Simulation summary

Mg₃CaSe₄ [Pm-3m] by SevenNet-0 (machine-learned potential) → shear modulus (VRH average) 30.00 GPa, Hill Young's modulus E_H 77.95 GPa, maximum zone-centre vibrational frequency of the computational cell 233.9 cm^-1, energy of mixing ΔE_mix (reference states: MgSe and CaSe, both in space group Fm-3m) 39.66 meV atom⁻¹, ν_H 0.299, polycrystalline longitudinal sound velocity 5.141 km s⁻¹